Simulation summary

* ScAl2B3N6 in Cm: HSE unit cell dimension a 10.98 Å, cell length b 2.867 Å, length of lattice vector c 6.659 Å
* magnesium acetylide (MgC2) in P42/mnm, germanium replacing magnesium (GeMg), 1 of 16 replaced: HSE unit cell dimension a 3.952 Å, length of lattice vector c 4.976 Å, doped-site bond distance d_avg, averaged over the 2 nearest neighbours 2.327 Å, ΔV_atom/V_atom 1.796 %
* VSn2S4Se2 in C2/m: BEEF-vdW (remark: doubtful: it includes the strain energy of another functional's geometry) formation energy -0.45 eV/atom
* BaRa2Al3Si3H3 in R3: SCAN0 50th-percentile optical transition energy 4.290 eV
* GaSF in P3m1: r²SCAN+D3(BJ) unit cell dimension a 3.635 Å, length of lattice vector c 5.015 Å, density 3.495 g/cm^3, ⟨dNN⟩ 1.934 Å, mean interlayer distance 5.015 Å
* technetium trichloride (TcCl3) in C2/m: r²SCAN+D3(BJ) unit cell dimension a 6.057 Å, cell length b 9.486 Å, length of lattice vector c 6.255 Å, density 3.952 g/cm^3, ⟨dNN⟩ 2.360 Å, β angle of the conventional unit cell 107.2 deg
* KNiRhCl6 in P312, neutral Rh interstitial, 27-atom cell: r²SCAN (remark: doubtful) maximum host-atom displacement 2.195 Å
* Sr2BiF2(101) surface in I4/mmm, film 11.6 angstroms in thickness: r²SCAN+SOC (remark: doubtful) DOS near EF (about ±0.2 eV) 0.133 states/eV per atom
* YNbN2(11-20) surface in P63/mmc, film 4.7 angstroms in thickness: HSE E_vac − EF 3.14 eV
* orthorhombic PtSi in Pnma, Ga substituting for Si, 6.25% Ga: r²SCAN DOS near EF (about ±0.4 eV) 0.220 states/eV per atom
* CdZn2S3(100) surface in Imm2, film 9.7 angstroms in thickness: r²SCAN+D4 electron affinity 3.71 eV
* Tl4SSe(010) surface in C2/m, film 8.7 angstroms in thickness: vdW-DF2 ionization energy 4.30 eV
* MgCd2Se3(010) surface in Imm2, film 12.8 angstroms in thickness: HSEsol calculated electronic band gap 2.43 eV
* NiAuAgIn2 in P3m1, neutral silver-on-gold antisite (AgAu), supercell of 30 atoms: GGA-PBEsol DOS near EF (about ±0.4 eV) 0.488 states/eV per atom
* HgS in Pmmn, (100) surface, 6.3 Å film: HSE surface energy γ 0.20 J/m²
* A15 V3Ir: vdW-DF DOS near EF (about ±0.4 eV) 0.913 states/eV per atom
* HfTiPd4Al2 in P-6m2: PET-MAD-S 1.6 (machine-learned potential) formation energy -0.78 eV/atom
* Ga6N2P3As in P3m1, neutral missing nitrogen atom (VN) (site 1 of 2), 36-atom supercell, referenced to the pure elements: r²SCAN formation energy E_f 1.50 eV
* 3R-silver indium oxide, tungsten replacing silver (WAg), 1 of 7 replaced: GGA-PBEsol (remark: doubtful: the moment doesn't fit the electron count, so bands are partly filled on this k-mesh) net magnetic moment of the simulation cell (spin only) 1.663 Bohr magnetons, maximum local spin moment 0.564 Bohr magnetons
* Au5Cu in P-62m: HSEsol DOS near EF (about ±0.2 eV) 0.253 states/eV per atom
* beta-CuCNS in P63mc, hafnium replacing copper (HfCu), 1 of 8 replaced: optB86b-vdW net magnetic moment of the simulation cell (spin only) 3 Bohr magnetons, maximum local spin moment 1.114 Bohr magnetons
* Zr2MoGe2 in P4/mbm: GGA-PBEsol V/N 17.4 Å³ per atom
* Ti2NbPd(110) surface in P4/mmm, film 4.5 angstroms in thickness: SOGGA (remark: doubtful: it includes the strain energy of another functional's geometry) surface energy γ 2.22 J/m²
* Ba2PtPd(100) surface in P21/m, film 17.1 angstroms in thickness: r²SCAN ⟨dNN⟩ 2.981 Å, slab thickness between the outermost nuclei 15.04 Å, minimum atomic pair distance r_min 2.781 Å
* Rb2RhCo2S4 in Fmmm, (110) surface, 7.4 Å film: r²SCAN surface energy γ 0.85 J/m²
* Ag2HgSnS2Se2 in Fmm2, arsenic replacing sulfur (AsS), As doping level: 12.5%: GGA-PBEsol calculated energy gap between occupied and unoccupied states 0.000 eV
* Mg3RhCu2(110) surface in P4/mmm, film 4.4 angstroms in thickness: r²SCAN+SOC E_vac − EF 3.51 eV
* Hf5N4(100) surface in I4/m, film 10.6 angstroms in thickness: PET-OMAD-S (machine-learned potential) surface energy γ 2.11 J/m²
* Hf2Ni9Al in P4/mmm: GGA-PBEsol DOS near EF (about ±0.4 eV) 0.715 states/eV per atom
* Fe2Al3Si in Fd-3m, tin replacing iron (SnFe), 1 of 8 replaced: GGA-PBEsol ΔE_sub 3.60 eV
* post-perovskite calcium iridate(110) surface, film 6.0 angstroms in thickness: BLYP DOS near EF (about ±0.2 eV) 0.476 states/eV per atom
* Mg3CdZn3O7 in Cm, neutral missing zinc atom (VZn) (site 2 of 3), 28-atom supercell, referenced to the pure elements: GGA-PBEsol formation energy E_f 5.83 eV